- β-SiC, Ca_Si center, charge state +1, 3 unpaired electrons, free-carrier scattering neglected: r2SCAN + T-matrix and Boltzmann transport (remark: this method missed its lab check on dopants that give free carriers; the defect's scattering is probably a little low; leaves out scattering by the defect's spin or reorientation; may not be converged in the phonon mesh) lattice thermal conductivity (LTC) with 1 × 10^17 defects/cm^3 at T = 300 K 502 W/(m K), lattice thermal conductivity κL (300 K, 1e18 defects/cm³) 478 W/(m K), κph (T = 300 K, n_def = 1 × 10¹⁹ cm⁻³) 367 W/(m K), lattice contribution to the thermal conductivity at 300 K with 1 × 10²⁰ defects per cm³ 161 W/(m K)
- InP, O_P center, electrically neutral, paramagnetic with 1 unpaired e⁻: HSE06 (partly with r2SCAN force constants) + T-matrix and Boltzmann transport (remark: the same calculation in r2SCAN missed its lab check; leaves out scattering by the defect's spin or reorientation) lattice thermal conductivity (LTC) with 1 × 10^17 defects/cm^3 at T = 300 K 71.7 W/(m K), lattice thermal conductivity κL (300 K, 1e18 defects/cm³) 71.2 W/(m K), κph (T = 300 K, n_def = 1 × 10¹⁹ cm⁻³) 67.3 W/(m K), lattice contribution to the thermal conductivity at 300 K with 1 × 10²⁰ defects per cm³ 47.7 W/(m K), lattice thermal conductivity at 300 K for a defect concentration of 1 × 10²¹ cm⁻³ 22.3 W/(m K)